| compound | space group | case | theory | result |
|---|---|---|---|---|
| MoCoAl10 | R-3 | - | MACE-MPA-0 (machine-learned potential) | ΔHf -0.17 eV per atom |
| ordered In0.4Ga0.6Sb0.2As0.8 | R3m | - | SevenNet-l3i5+D3(BJ) (machine-learned potential) | elastic constant C44 19.26 GPa; ν (Hill average) 0.327; hardness (Vickers, empirical estimate) 3.303 GPa; longitudinal sound velocity vl (polycrystalline) 3.960 km/s; vt (polycrystal) 2.009 km/s; Debye temperature from elastic wave velocities 225.3 K |
| InGaSe2 | - | sheet, +3.2% uniaxial strain along a shortest lattice vector, other dimensions held | HSE06@PBE | computed minimum direct band gap 2.288 eV |
| PbGe3SSe3 | Pm | - | rev-vdW-DF2 | average Pb-site bond length (3 nearest neighbors) 2.932 angstrom |
| niobium tin oxide NbSnO4 | Cmmm | external pressure of 6 GPa | GGA-PBEsol | distance from niobium to the furthest atom in its first coordination sphere 2.057 angstrom; volumetric strain -2.869 % |
| mercury beryllium telluride Hg2BeTe3 | Imm2 | - | GGA-PBE | V/N 31.4 Å³ per atom |
| ordered Mg0.5Zn0.5Se0.75Te0.25 | P3m1 | lattice fixed to that of Mg2Cd2Se3Te | PBE0 | computed bandgap energy 2.14 eV |
| Al6P5As | P-4m2 | at 2 GPa | PBE0@PBE | computed minimum direct band gap 2.802 eV |
| sodium copper arsenide NaCuAs | P6_3/mmc | - | PET-MAD-S 1.6 (machine-learned potential) | bulk elastic modulus 46 GPa |
| yttrium scandium arsenide YSc3As4 | R-3m | - | PET-OMAD-S (machine-learned potential) | V/N 20.8 Å³ per atom |
| ordered Ti0.5Hf0.5GeSi | C2 | - | GGA-PBEsol | average Hf-site bond length (14 nearest neighbors) 2.927 angstrom |
| lead hafnium titanium oxide Pb3HfTi2O9 | Cmmm | - | GGA-PBEsol | me* 0.71 mₑ |